compound & symmetry & case & theory & remark & result \\
\hline
RhCu$_{2}$ & P$\bar{3}$m1 & - & GGA-PBEsol & - & heat of formation 0.0 eV per atom \\
ordered MoSe$_{1.5}$Te$_{0.5}$ & Pm & two-dimensional structure, layer count 1 & r²SCAN+D3(BJ) & - & heat of formation -0.5 eV per atom \\
ordered YSc$_{1.5}$In$_{1.5}$N$_{4}$ & P$\bar{4}$m2 & - & HSEsol & - & computed largest gap near E$_{F}$ 1.312 eV; computed energy of the lowest unoccupied state relative to the highest occupied state 1.312 eV \\
RuI3 & P63/mcm & - & r²SCAN+rVV10 & doubtful: the cell's symmetry or starting geometry may have kept it from a lower structure & average DOS within approximately ±0.4 eV of the Fermi level 0.871 states/eV per atom \\